{"compound": "neutral Ga atom interacting with a neutral Br atom in vacuum", "system": "lowest electronic state found, relative to the separate atoms", "method": "scalar-relativistic CCSD(T)", "remark": "not checked against measurements", "interaction energy ΔE_int at 0.8 Å [eV]": 315.1, "interaction energy ΔE_int at 0.9 Å [eV]": 187.3, "interaction energy ΔE_int at 1 Å [eV]": 116.2, "interaction energy ΔE_int at 1.1 Å [eV]": 74.07, "interaction energy ΔE_int at 1.2 Å [eV]": 47.54, "interaction energy ΔE_int at 1.3 Å [eV]": 30.12}
{"compound": "an isolated pair of neutral F and Sb atoms", "system": "lowest electronic state found, relative to the separate atoms", "method": "scalar-relativistic CCSD(T)", "remark": "not checked against measurements", "interaction energy ΔE_int at 1.1 Å [eV]": 43.66, "interaction energy ΔE_int at 1.2 Å [eV]": 24.04, "interaction energy ΔE_int at 1.3 Å [eV]": 12.02, "interaction energy ΔE_int at 1.4 Å [eV]": 4.793, "interaction energy ΔE_int at 1.5 Å [eV]": 0.525, "interaction energy ΔE_int at 1.6 Å [eV]": -1.915}
{"compound": "neutral Li atom interacting with a neutral Ca atom in vacuum", "system": "lowest electronic state found, relative to the separate atoms", "method": "scalar-relativistic CCSD(T)", "remark": "not checked against measurements", "interaction energy ΔE_int at 0.7 Å [eV]": 80.58, "interaction energy ΔE_int at 0.8 Å [eV]": 55.55, "interaction energy ΔE_int at 0.9 Å [eV]": 38.22, "interaction energy ΔE_int at 1 Å [eV]": 26.23, "interaction energy ΔE_int at 1.1 Å [eV]": 18.19, "interaction energy ΔE_int at 1.2 Å [eV]": 12.89}
{"compound": "an isolated pair of neutral Sc and Fe atoms", "system": "lowest electronic state found, relative to the separate atoms", "method": "scalar-relativistic ωB97M-V", "remark": "not checked against measurements", "interaction energy ΔE_int at 0.2 Å [eV]": 10227.2, "interaction energy ΔE_int at 0.25 Å [eV]": 6321.1, "interaction energy ΔE_int at 0.3 Å [eV]": 4053.8, "interaction energy ΔE_int at 0.35 Å [eV]": 2713.7, "interaction energy ΔE_int at 0.4 Å [eV]": 1898.3, "interaction energy ΔE_int at 0.45 Å [eV]": 1381.4}
{"compound": "neutral Mn atom interacting with a neutral In atom in vacuum", "system": "lowest electronic state found, relative to the separate atoms", "method": "scalar-relativistic Hartree-Fock", "remark": "not checked against measurements", "interaction energy ΔE_int at 1.3 Å [eV]": 49.76, "interaction energy ΔE_int at 1.4 Å [eV]": 33.76, "interaction energy ΔE_int at 1.5 Å [eV]": 23.25, "interaction energy ΔE_int at 1.6 Å [eV]": 16.21, "interaction energy ΔE_int at 1.8 Å [eV]": 8.019, "interaction energy ΔE_int at 2 Å [eV]": 3.978}
{"compound": "an isolated pair of neutral Al and Sn atoms", "system": "lowest electronic state found, relative to the separate atoms", "method": "scalar-relativistic MP2", "remark": "not checked against measurements", "interaction energy ΔE_int at 2 Å [eV]": 0.355, "interaction energy ΔE_int at 2.2 Å [eV]": -1.229, "interaction energy ΔE_int at 2.4 Å [eV]": -1.988}
{"compound": "neutral Y atom interacting with a neutral Sb atom in vacuum", "system": "lowest electronic state found, relative to the separate atoms", "method": "scalar-relativistic ωB97M-V", "remark": "not checked against measurements", "interaction energy ΔE_int at 0.3 Å [eV]": 11591.3, "interaction energy ΔE_int at 0.35 Å [eV]": 7959.2, "interaction energy ΔE_int at 0.4 Å [eV]": 5482.0, "interaction energy ΔE_int at 0.45 Å [eV]": 3899.8, "interaction energy ΔE_int at 0.5 Å [eV]": 2877.5, "interaction energy ΔE_int at 0.6 Å [eV]": 1670.3}
{"compound": "neutral Si atom interacting with a neutral Lu atom in vacuum", "system": "lowest electronic state found, relative to the separate atoms", "method": "scalar-relativistic LDA", "remark": "not checked against measurements", "interaction energy ΔE_int at 1.2 Å [eV]": 45.81, "interaction energy ΔE_int at 1.3 Å [eV]": 28.93, "interaction energy ΔE_int at 1.4 Å [eV]": 18.18, "interaction energy ΔE_int at 1.5 Å [eV]": 11.22, "interaction energy ΔE_int at 1.6 Å [eV]": 6.615, "interaction energy ΔE_int at 1.8 Å [eV]": 1.346}
{"compound": "neutral O atom interacting with a neutral I atom in vacuum", "system": "lowest electronic state found, relative to the separate atoms", "method": "scalar-relativistic CCSD(T)", "remark": "not checked against measurements", "interaction energy ΔE_int at 0.2 Å [eV]": 7809.7, "interaction energy ΔE_int at 0.25 Å [eV]": 4814.4, "interaction energy ΔE_int at 0.3 Å [eV]": 3173.3, "interaction energy ΔE_int at 0.35 Å [eV]": 2212.8, "interaction energy ΔE_int at 0.4 Å [eV]": 1595.7, "interaction energy ΔE_int at 0.45 Å [eV]": 1164.7}
{"compound": "neutral Kr atom interacting with a neutral Ta atom in vacuum", "system": "lowest electronic state found, relative to the separate atoms", "method": "scalar-relativistic LDA", "remark": "not checked against measurements; lacks spin-orbit coupling, which matters here", "interaction energy ΔE_int at 3 Å [eV]": -0.127, "interaction energy ΔE_int at 3.25 Å [eV]": -0.128, "interaction energy ΔE_int at 3.5 Å [eV]": -0.115}
{"compound": "an isolated pair of neutral Ar and Te atoms", "system": "lowest electronic state found, relative to the separate atoms", "method": "scalar-relativistic ωB97M-V", "remark": "not checked against measurements", "interaction energy ΔE_int at 1.2 Å [eV]": 80.73, "interaction energy ΔE_int at 1.3 Å [eV]": 55.09, "interaction energy ΔE_int at 1.4 Å [eV]": 37.33, "interaction energy ΔE_int at 1.5 Å [eV]": 25.22, "interaction energy ΔE_int at 1.6 Å [eV]": 17.04, "interaction energy ΔE_int at 1.8 Å [eV]": 7.878}
{"compound": "neutral Sb atom interacting with a neutral Tl atom in vacuum", "system": "lowest electronic state found, relative to the separate atoms", "method": "scalar-relativistic r2SCAN", "remark": "not checked against measurements", "interaction energy ΔE_int at 0.4 Å [eV]": 8893.6, "interaction energy ΔE_int at 0.45 Å [eV]": 6234.2, "interaction energy ΔE_int at 0.5 Å [eV]": 4527.4, "interaction energy ΔE_int at 0.6 Å [eV]": 2552.3, "interaction energy ΔE_int at 0.7 Å [eV]": 1483.4, "interaction energy ΔE_int at 0.8 Å [eV]": 893.5}